Calculated properties

AlNi4Sc2Si3 in P-4m2
functional: PBEsol+SOC
N(E) within ~0.2 eV of E_F: 0.577 states/eV per atom

BiIn2Se in P4/mmm
functional: GAM
N(E) within ~0.2 eV of E_F: 0.468 states/eV per atom
mean Fermi speed: 7.747 10⁵ m/s